r2SCAN+rVV10 predicts that the reaction Si-O + HCl → Si-Cl + H-O of one molecule with one Si-O bond in a-HfSiO4 (at one 1.62 Å bond picked as typical, with the attacked Si bonded to 4 O, and the leaving O to 2 Si at an angle of 138° to the bond) (remark: a learned potential made the glass; other bonds change too) has a zero-point correction ΔE_ZPE for the intact molecule adjacent to the bond before reaction (vs. isolated molecule and pristine glass) of 0.08 eV.

r2SCAN+rVV10 gives the reaction Si-C + HBr → Si-Br + H-C of one molecule with one Si-C bond in amorphous SiOCN with 11% H (modelled as Si40O40N18C10H14) (at one 1.86 Å bond picked as typical, with the attacked Si bonded to 2 O, 1 N and 1 C, and the leaving C to 2 H and 2 Si at angles of 109°, 110° and 112° to the bond) (remark: the glass is a bond-switching model) a zero-point correction ΔE_ZPE for the intact molecule adjacent to the bond before reaction (vs. isolated molecule and pristine glass) of 0.04 eV and a ZPE-corrected minus uncorrected reaction energy (both measured from the free gas and the empty glass) of 0.16 eV.

r2SCAN+rVV10 gives the reaction W-O + HCl → W-Cl + H-O of one molecule with one W-O bond in a-WO3 (at one 1.81 Å bond picked as typical, with the attacked W bonded to 4 O, and the leaving O to 2 W at an angle of 124° to the bond) (remark: a learned potential made the glass; its cells are open ones, with large voids) a zero-point correction ΔE_ZPE for the intact molecule adjacent to the bond before reaction (vs. isolated molecule and pristine glass) of 0.05 eV.

r2SCAN+rVV10 gives the reaction P=O + H2 → P(H)-OH of one molecule with one P=O bond in phosphosilicate glass with one P to eight Si (modelled as Si32P4O74) (at one 1.45 Å bond picked as typical, with the attacked P bonded to O at 1.45, O at 1.55, O at 1.58 and O at 1.58 Å, and the double bond's O to 1 P) (remark: the glass is a bond-switching model) a zero-point correction ΔE_ZPE for the intact molecule adjacent to the bond before reaction (vs. isolated molecule and pristine glass) of 0.06 eV, a zero-point correction to ETS, with the free gas and the empty glass as reference of 0.11 eV and a ZPE-corrected minus uncorrected reaction energy (both measured from the free gas and the empty glass) of 0.32 eV.

r2SCAN+rVV10 gives the reaction La-O + NH3 → La-NH2 + H-O of one molecule with one La-O bond in a-La2Hf2O7 (at one 2.55 Å bond picked as typical, with the attacked La bonded to 8 O, and the leaving O to 1 Hf and 3 La at angles of 101°, 111° and 115° to the bond) (remark: a learned potential made the glass; other bonds change too; includes a lasting rearrangement of the glass) a zero-point correction ΔE_ZPE for the intact molecule adjacent to the bond before reaction (vs. isolated molecule and pristine glass) of 0.12 eV.

r2SCAN+rVV10 predicts that the reaction Y-O + H2 → Y-H + H-O of one molecule with one Y-O bond in a-Y2O3 (at one 2.32 Å bond picked for a low transition state, with the attacked Y bonded to 6 O, and the leaving O to 3 Y at angles of 96° and 131° to the bond) (remark: a learned potential made the glass; other bonds change too) has a zero-point correction ΔE_ZPE for the intact molecule adjacent to the bond before reaction (vs. isolated molecule and pristine glass) of 0.16 eV, a zero-point correction to ETS, with the free gas and the empty glass as reference of 0.11 eV and a ZPE-corrected minus uncorrected reaction energy (both measured from the free gas and the empty glass) of 0.18 eV.

r2SCAN+rVV10 predicts that the reaction Ge-O + CH3OH → Ge-OCH3 + H-O of one molecule with one Ge-O bond in a-GeO2 (at one 1.77 Å bond picked for a low transition state, with the attacked Ge bonded to 4 O, and the leaving O to 2 Ge at an angle of 124° to the bond) (remark: a learned potential made the glass; other bonds change too) has a zero-point correction ΔE_ZPE for the intact molecule adjacent to the bond before reaction (vs. isolated molecule and pristine glass) of 0.08 eV.

r2SCAN+rVV10 gives the reaction C=C + HCl → C(Cl)-CH of one molecule with one C=C bond in hydrogenated amorphous carbon (a-C:H) with 36% H (modelled as C96H54) (at one 1.34 Å bond picked for a low transition state, with the attacked C bonded to 3 C, and the double bond's other C to 1 H and 2 C at angles of 119° and 126° to the bond) (remark: the glass is a bond-switching model) a zero-point correction ΔE_ZPE for the intact molecule adjacent to the bond before reaction (vs. isolated molecule and pristine glass) of 0.05 eV and a ZPE-corrected minus uncorrected reaction energy (both measured from the free gas and the empty glass) of 0.17 eV.

r2SCAN+rVV10 predicts that the reaction Si-Si + H2 → Si-H + H-Si of one molecule with one Si-Si bond in amorphous SiO_x network with stoichiometry x = 1.5 (represented by Si44O66) (at one 2.36 Å bond picked for a low transition state, with the attacked Si bonded to 2 O and 2 Si, and the leaving Si to 2 O and 2 Si at angles of 97°, 115° and 117° to the bond) (remark: the glass is a bond-switching model) has a zero-point correction ΔE_ZPE for the intact molecule adjacent to the bond before reaction (vs. isolated molecule and pristine glass) of 0.14 eV and a ZPE-corrected minus uncorrected reaction energy (both measured from the free gas and the empty glass) of 0.21 eV.

r2SCAN+rVV10 predicts that the reaction Si-O + CH3OH → Si-OCH3 + H-O of one molecule with one Si-O bond in a-La2Si2O7 (at one 1.63 Å bond picked for a low transition state and for a low product, with the attacked Si bonded to 4 O, and the leaving O to 1 Si and 2 La at angles of 100° and 130° to the bond) (remark: a learned potential made the glass; other bonds change too; includes a lasting rearrangement of the glass) has a zero-point correction ΔE_ZPE for the intact molecule adjacent to the bond before reaction (vs. isolated molecule and pristine glass) of 0.10 eV and a ZPE-corrected minus uncorrected reaction energy (both measured from the free gas and the empty glass) of 0.07 eV.

r2SCAN+rVV10 predicts that the reaction Si-C + HCl → Si-Cl + H-C of one molecule with one Si-C bond in hydrogenated amorphous silicon carbonitride (SiCN:H) with 21% H (modelled as Si46N32C26H28) (at one 1.96 Å bond picked for a low transition state and as typical, with the attacked Si bonded to 2 N and 2 C, and the leaving C to 1 H and 3 Si at angles of 106°, 114° and 120° to the bond) (remark: the glass is a bond-switching model; this glass's gap and easiest reactions may be those of defects) has a zero-point correction ΔE_ZPE for the intact molecule adjacent to the bond before reaction (vs. isolated molecule and pristine glass) of 0.05 eV, a zero-point correction to ETS, with the free gas and the empty glass as reference of -0.04 eV and a ZPE-corrected minus uncorrected reaction energy (both measured from the free gas and the empty glass) of 0.18 eV.

r2SCAN+rVV10 gives the reaction Si-Si + NH3 → Si-NH2 + H-Si of one molecule with one Si-Si bond in amorphous hydrogenated silicon-rich nitride (SiN:H) with 13 atomic percent hydrogen (simulation cell Si52N56H16) (at one 2.36 Å bond picked as typical, with the attacked Si bonded to 1 H, 2 N and 1 Si, and the leaving Si to 3 N and 1 Si at angles of 104°, 107° and 116° to the bond) (remark: the glass is a bond-switching model) a zero-point correction ΔE_ZPE for the intact molecule adjacent to the bond before reaction (vs. isolated molecule and pristine glass) of 0.15 eV, a zero-point correction to ETS, with the free gas and the empty glass as reference of -0.01 eV and a ZPE-corrected minus uncorrected reaction energy (both measured from the free gas and the empty glass) of 0.06 eV.